{"compound": "gaseous Zr(OMe)3(OMe2)", "system": "name: (dimethyl ether)trimethoxozirconium", "method": "ωB97M-V//ωB97X-D3(BJ)", "remark": "not checked against measurements", "adiabatic IE [eV]": 4.22}